DFT results

formula  symmetry  system  functional  remark  surface energy σ [J/m²]
lanthanum aluminum silicide La2AlSi  #26  (010) slab, 18.2 Å thick film  r²SCAN  -  1.14
Mg-Pd-Cu compound MgPd2Cu  #225  (110) slab, 4.3 Å thick film  r²SCAN+SOC  doubtful: it includes the strain energy of another functional's geometry  1.39
Mg-Mn-Rh compound MgMn2Rh3  #123  (110) slab, 8.5 Å thick film  MACE-MPA-0 (machine-learned potential)  -  1.69
beryllium copper bromide BeCu2Br4  #121  (100) slab, 8.4 Å thick film  HSE06  -  0.09
copper tin gallium oxide CuSn2GaO4  #12  (100) slab, 16.9 Å thick film  r²SCAN+D3(BJ)-ATM  -  0.41
Y2Au  Pnma  (001) surface, 13.3 Å film  HSE06  doubtful: it includes the strain energy of another functional's geometry  1.18
InZnAsTe  #160  (11-20) slab, 10.7 Å thick film  r²SCAN+rVV10  -  0.58
Fe-Ir-In compound FeIr5In4  #123  (110) slab, 8.5 Å thick film  HSE06  doubtful: it includes the strain energy of another functional's geometry  1.72